First-principles data

Crystal & Symmetry & Method & Result \\
\hline
Ta$_4$Ca$_3$N$_8$ & R-3m & r²SCAN & polarization-dependent reflectance difference (555 nm) 1 points \\
Al$_2$Si$_2$O$_7$ & C2/m & r²SCAN & average volume per atom 9.8 Å³ per atom \\